Computed values

When tetragonal RuMoBr6 (space group P4_2/m, tetragonal) is calculated with r2SCAN+rVV10 (remark: the magnetic order is undecided), the largest atomic magnetic moment is 1.75 Bohr magnetons, the net magnetization is 0.10 T, the magnitude of the spin polarisation of the Fermi-level density of states is 100 % and the E(lowest non-FM order) − E(FM) is 2.7 meV per magnetic atom.